GaAs, Se-vacancy pair (Se_As–Va_Ga), charge 0, spin 1, about Cs symmetry, nucleus: As with 4 Ga at 2.45 to 2.47 Å, 4.06 Å from the atom with the most spin, mean of 2 alike; HSE06 (remark: the ground state is unsure; the isotropic part lacks core polarization; in a test radical the isotropic part was over 25% off the all-electron value); ⁷⁵As hyperfine principal component A1 (ordered by increasing magnitude): -0.30 MHz; arsenic-75 hyperfine tensor eigenvalue with the middle absolute value: -0.64 MHz; ⁷⁵As principal hyperfine coupling constant of largest magnitude: 24.2 MHz